{"formula": "Zn₂Ni₂CoFe₃N₂", "sg": "Fmmm", "xc": "DFT-PBEsol", "theoretical bandgap [eV]": 0.00}
{"formula": "TiTaSi", "sg": "I4/mmm", "case": "cell parameters taken from ZrTiSi", "xc": "HSE03", "theoretical bandgap [eV]": 0.00}